First-principles data

crystal & method & remark & result \\
\hline
orthorhombic W₂C (101) on trigonal HfS₂ (0001) & r2SCAN+rVV10 & - & minimum interfacial distance 2.39 Å; interface dipole -1.08 eV \\
Fm-3m Au(111) on P-3m1 CaCd2P2(10-11), fit 3 & r2SCAN+rVV10 with HSE06 band edges & this method failed a lab check: a barrier's change between two metals on one substrate & n-type barrier height 0.946 eV; p-type barrier height 0.672 eV \\
monoclinic YTaO₄ (001) covered by fcc Al (110), lattice match 4 & r2SCAN+rVV10 with HSE06 band edges & this method failed a lab check: a barrier's change between two metals on one substrate & n-type barrier height 0.583 eV; p-type barrier height 5.05 eV \\
R-3m YOF(0001) on P42/mnm SnO2(100) & r2SCAN+rVV10 & - & work of interfacial separation 1.14 J/m2; minimum interfacial distance 2.04 Å; interface dipole -1.09 eV \\
hexagonal BaAgSb (0001) deposited on rhombohedral Bi₂GeTe₄ (0001) & r2SCAN+rVV10 with HSE06 band edges & - & barrier height for holes going from the film to the substrate 1.58 eV; barrier height for electrons going from the substrate to the film 1.59 eV \\
bcc Ta (110) on monoclinic ScAl₃N₄ (010) [wurtzite (11-20)] & r2SCAN+rVV10 & - & minimum interfacial distance 2.01 Å; interface dipole 2.12 eV \\
1L-PtSe₂ on a NbN (100) electrode & r2SCAN+rVV10 with HSE06 band edges & this method failed a lab check: a barrier's change between two contacts, against spectra & n-type barrier height 0.629 eV; p-type barrier height 1.11 eV \\
InₓGa₁₋ₓP (x = 0.125)/Al₀.₈₁₂₅Ga₀.₁₈₇₅As₀.₂₅P₀.₇₅, (001) orientation, at the in-plane lattice constant of GaP & HSE06 + spin-orbit coupling & - & barrier height for electrons going from the first layer to the second layer -0.437 eV; barrier height for holes going from the first layer to the second layer 0.313 eV; calculated band gap Eg of the first layer 2.11 eV; calculated band gap Eg of the second layer 1.98 eV \\